{"compound": "bare TiN(100)", "system": "reaction [CH3O]* + Mo(CO)6 → [CH3O]Mo(CO)5* + CO at a full inhibitor layer of trimethoxy(phenyl)silane (bound by SiPh(OMe)3 → SiC8H11O2* + CH3O*; 1.1 per nm²), 1.78 nm² cell", "method": "r2SCAN+rVV10", "remark": "an unconfirmed saddle", "reacting Mo-O distance at the transition state [Å]": 2.70, "reacting Mo-C distance at the transition state [Å]": 2.99}
{"compound": "hydrogen-terminated silicon (110) surface with one H atom on each topmost Si", "system": "reaction Si3H8 → SiH2(SiH3)* + SiH3* (opening one of the surface's Si-Si bonds), 1.25 nm² slab cell, gas phase at 10 Pa", "method": "transition-state theory on optB88-vdW//r2SCAN+rVV10", "remark": "r2SCAN+rVV10 missed its lab check on sticking probabilities; with estimated vibrations", "log10 of the net rate per site in s⁻¹ at 150 °C, ignoring competing reactions": -30.9, "log10 of the net rate per site in s⁻¹ at 250 °C, ignoring competing reactions": -25.1, "log10 of the net rate per site in s⁻¹ at 350 °C, ignoring competing reactions": -21.1, "log10 of the net rate per site in s⁻¹ at 450 °C, ignoring competing reactions": -18.5}
{"compound": "bare Ru(0001) surface", "system": "reaction Hf(NMe2)4 → Hf(NMe2)3* + NMe2* (Hf(NMe2)4 = tetrakis(dimethylamido)hafnium) at a full inhibitor layer of 1,2-ethanedithiol (bound by ethanedithiol → C2H5S2* + ½ H2; 3.2 per nm²), less one molecule per cell,, in-plane cell area 1.57 nm²", "method": "r2SCAN+rVV10", "remark": "not checked against measurements; an unconfirmed saddle; the inhibitors move aside, over an unknown barrier", "energy of the transition state with respect to the separated reactants [eV]": -0.08, "activation barrier relative to the adsorbed state [eV]": 1.05, "ETS(inhibited) − ETS(uninhibited), each at its best site [eV]": 3.11}
{"compound": "amorphous HfO2 with 6.7 OH per nm²", "system": "reaction Hf(OiPr)4 → Hf(OiPr)3* + OiPr* (Hf(OiPr)4 = tetraisopropoxohafnium), 2.39 nm² cell, gas at 10 Pa", "method": "transition-state theory on ωB97M-V//r2SCAN+rVV10", "remark": "r2SCAN+rVV10 missed its lab check on sticking probabilities; one patch of a glass that a learned potential made; other bonds change too; the saddle may be that of another motion; with estimated vibrations", "log10(k/s⁻¹) from the adsorbed state at 250 °C": -2.4}
{"compound": "bare W(110) surface", "system": "reaction [C4H9S]* + Mo(C6H6)2 → [C4H9S]Mo(C6H6)* + C6H6 at a full inhibitor layer of butanethiol (bound by BuSH → C4H9S* + ½ H2; 6.1 per nm²), less one molecule per cell,, 1.48 nm² slab cell, gas phase at 10 Pa", "method": "transition-state theory on optB88-vdW//r2SCAN+rVV10", "remark": "not checked against measurements; a spectator ligand has slipped on or left its metal; a structure isn't fully relaxed; from a constrained structure, not a true saddle; the reference layer relaxed to a lower form; the separated products may be too high; the top is only an upper limit; the top may be a constrained point on the way into the layer; with estimated vibrations", "log10 of the net rate per site in s⁻¹ at 150 °C, ignoring competing reactions": -38.4, "log10 of the net rate per site in s⁻¹ at 250 °C, ignoring competing reactions": -31.2, "log10 of the net rate per site in s⁻¹ at 350 °C, ignoring competing reactions": -26.2}
{"compound": "bare Co(0001) surface", "system": "reaction RuCpEt(CO)2 → C9H9O2Ru* + H* (by C-H scission; RuCpEt(CO)2 = dicarbonyl(cyclopentadienyl)(ethyl)ruthenium), in-plane cell area 0.84 nm²", "method": "r2SCAN+rVV10", "remark": "not checked against measurements", "reaction energy to the adsorbed products, relative to the separated reactants [eV]": -2.07}
{"compound": "bare Cu(111)", "system": "reaction C4H3S* + H2O → thiophene + OH* at a full inhibitor layer of thiophene (bound by thiophene → C4H3S* + ½ H2; 4.7 per nm²), 1.48 nm² cell", "method": "r2SCAN+rVV10", "remark": "the reference surface relaxed to a lower form; the surface rearranged as it relaxed", "qB(reacting C, TS) from Bader charge analysis [e]": -0.48, "qB(reacting S, TS) from Bader charge analysis [e]": 0.17, "qB(reacting O, TS) from Bader charge analysis [e]": -1.19, "qB(reacting H, TS) from Bader charge analysis [e]": 0.49}
{"compound": "amorphous SiO2 with 4.1 OH per nm²", "system": "reaction C10H23Si* + H2 → C10H24Si + H* at a full inhibitor layer of (dimethylamino)dimethyl(octyl)silane (bound by SiMe2(nOct)(NMe2) + H* → SiC10H23* + C2H7N; 2.8 per nm²), 1.45 nm² cell", "method": "ωB97M-V//r2SCAN+rVV10", "remark": "r2SCAN+rVV10 missed its lab check on layers' densities and losses; one patch of a glass that a learned potential made; the reference surface relaxed to a lower form; the slab has a lower form", "reaction energy to the adsorbed products, relative to the separated reactants [eV]": 0.97, "overall energy change of reaction from isolated reactants to isolated products [eV]": 2.16, "product desorption energy [eV]": 1.19}
{"compound": "a-Al₂O₃ slab with 7.2 surface OH per nm²", "system": "reaction [C6H6N]* + GaCl3 → Cl* + [C6H6N]GaCl2 at a full inhibitor layer of aniline (bound by aniline + OH* → C6H6N* + H2O; 4.5 per nm²), 1.11 nm² slab cell, gas phase at 10 Pa", "method": "transition-state theory on ωB97M-V//r2SCAN+rVV10", "remark": "not checked against measurements; an unconfirmed saddle; one patch of a glass that a learned potential made; the slab has a lower form; with estimated vibrations", "log10(k/s⁻¹) from the adsorbed state at 250 °C": -1.4}
{"compound": "θ-TaN(0001) with 1 ML NH on the next-layer N sites", "system": "reaction N-H* + MoO2Cl2 → N-MoOCl2(OH)*, in-plane cell area 0.89 nm²", "method": "rev-vdW-DF2//r2SCAN+rVV10", "remark": "r2SCAN+rVV10 missed its lab check on barriers; its electronic state is in doubt", "energy of the transition state with respect to the separated reactants [eV]": 0.38}